MgZn3Cl8 (P1) | LAK (remark: doubtful: it includes the strain energy of another functional's geometry) | alloy formation enthalpy from the Pna21 parent compounds ZnCl2 and MgCl2: 0.620 meV/atom
MgZnCl4 (Pc) | HSEsol (remark: doubtful: it includes the strain energy of another functional's geometry) | alloy formation enthalpy from the Pna21 parent compounds ZnCl2 and MgCl2: 0.759 meV/atom